Computed values

ωB97M(2)//PBE0-D3(BJ) run on gas-phase reaction Ti(CH3)2Cp2 → TiCp2 + C2H6 (remark: not checked against measurements) finished: reaction enthalpy at 298 K = 30.3 kJ/mol